First-principles data

formula & space group & case & theory & remark & surface formation energy [J/m^2] \\
\hline
Ti₆ON₂(012) & Pnnm & - & DFT-r2SCAN & - & 2.7 \\
Ti2GeSi & P21/m & (11-2) surface & DFT-r2SCAN & - & 1.6 \\
Ta4GaSi & P4/mcc & (221) surface & DFT-r2SCAN & - & 2.8 \\
A15 Nb3Sn & Pm-3n & (321) surface & DFT-r2SCAN & - & 2.1 \\
Sr₅Bi₂O₂(010) & Ima2 & - & DFT-r2SCAN & - & 0.6 \\
Zn₂Sn₂SbP₃(001) & P222₁ & - & DFT-r2SCAN & - & 0.6 \\
Pd₄Ta₂O₉(112̄3) & P3̄c1 & - & r2SCAN+U & perhaps lowered by a distortion & 0.8 \\
Nb₂Ni₃Ga(112̄1) & P6₃/mmc & - & DFT-r2SCAN & - & 2.5 \\
V₅C₂(011) & P1̄ & - & DFT-r2SCAN & - & 3.1 \\
ZnInAlO4 & Cmcm & (010) surface & DFT-r2SCAN & - & 1.3 \\
CuInSnS₄(103) & Imma & - & DFT-r2SCAN & - & 0.5 \\
BaLa₂ZnO₅(101) & I4/mcm & - & DFT-r2SCAN & - & 1.0 \\
GdSn(001) & Cmcm & - & DFT-r2SCAN & - & 0.9 \\
NiRh₂Se₄(401̄) & C2/m & - & r2SCAN+rVV10 & - & 0.8 \\
TiW7 & P4/mmm & (102) surface & r2SCAN+rVV10 & - & 4.0 \\
Mn₃Al₂B₂(101̄) & P2/m & - & DFT-r2SCAN & - & 1.8 \\
Li₅AsS₄Br₂(110) & Amm2 & - & r2SCAN+rVV10 & - & 0.4 \\
BaCdS₂(101) & Pnma & - & r2SCAN+rVV10 & - & 0.6 \\
Sr₂GdBiO₆(001) & P2₁/c & - & DFT-r2SCAN & - & 1.1 \\
Mo2SeS3 & P21/m & (001) surface & r2SCAN+rVV10 & - & 0.2 \\
MgHgZn₂Se₄(110) & I4̄2m & - & r2SCAN+rVV10 & - & 0.5 \\
Zr₆NiGa₂(112̄0) & P6̄2m & - & DFT-r2SCAN & - & 1.7 \\
Ti5VFe4 & P4/mmm & (001) surface & DFT-r2SCAN & - & 2.1 \\
Ti₆In₂O(100) & C2/m & - & DFT-r2SCAN & - & 1.7 \\
Fe2Co3Al & P-3m1 & (0001) surface & DFT-r2SCAN & - & 2.9 \\
NdGeSi(105) & Imma & - & DFT-r2SCAN & - & 0.6 \\
half-Heusler TaRuSb(100) & - & - & DFT-r2SCAN & - & 2.3 \\
Zr₅In₂C₃(011̄2) & R3̄m & - & DFT-r2SCAN & - & 1.8 \\
Ba₃Sr₃Sb₂N₂(112̄0) & P6₃/mmc & - & r2SCAN+rVV10 & - & 0.7 \\
Fe₂MnAl(110) & I4/mmm & - & DFT-r2SCAN & - & 2.1 \\
Pd₅GeSb(101̄1) & P6₃cm & - & DFT-r2SCAN & - & 1.2 \\
RhSbS(100) & P2₁3 & - & DFT-r2SCAN & - & 1.1 \\